Crystal & Case & Method & Remark & Bader charge of the attacked Nb [e] & Bader charge of the leaving O [e] \\
\hline
non-crystalline Nb2O5 & reaction Nb-O + HF → Nb-F + H-O of one molecule with one Nb-O bond, local environment of one typical 1.83 Å bond before the molecule approaches: 5 O around the attacked Nb, 2 Nb around the departing O, with a 136° bond angle at the latter & r²SCAN+rVV10 & a learned potential made the glass & 2.83 & -1.10 \\